Within r²SCAN+U, tetragonal CrCs2IF6 (#139) is found to have a spacing between the uppermost valence band and the next one of like spin of 0.26 eV and an energy distance to the opposite-spin VBM of 0.71 eV.
Within r²SCAN+rVV10, rhombohedral WNb3S8 (#160) is found to have a C11 of 197 GPa, a C12 of 71.2 GPa, a C13 of 10.5 GPa, a C33 of 49.7 GPa, a C44 of 13.1 GPa and a C14 of 3.1 GPa.